First-principles data

Q: What does phonons alone in r²SCAN, at 300 K give for C54 titanium disilicide in Fddd, no. 70?
A: The r2SCAN electron mean free path at 300 K is 12.1 nm.

Task: estimate the phonons alone in r²SCAN, at 300 K result for BaZn2Sn2 in P4/nmm, no. 129.
Answer: r2SCAN electron mean free path at 300 K 11.4 nm

Q: What does phonons alone in r²SCAN, at 300 K give for YMgHgIn in F-43m, no. 216?
A: The r2SCAN electron mean free path at 300 K is 9.7 nm.

Task: estimate the phonons alone in r²SCAN, at 300 K result for LiNi2Sn3 in P-6m2, no. 187.
Answer: r2SCAN electron mean free path at 300 K 11.4 nm

Task: estimate the phonons alone in r²SCAN, at 300 K result for Ti3N2 in Immm.
Answer: r2SCAN electron mean free path at 300 K 5.1 nm

Q: What does phonons alone in r²SCAN, at 300 K give for HfRu3C in Pm-3m, no. 221?
A: The r2SCAN electron mean free path at 300 K is 17.6 nm.

Q: What does phonons alone in r²SCAN, at 300 K give for YMgIn in P-62m?
A: The r2SCAN electron mean free path at 300 K is 26.1 nm.

Q: What does phonons alone in r²SCAN, at 300 K give for TiBH in R-3m, no. 166?
A: The r2SCAN electron mean free path at 300 K is 19.5 nm.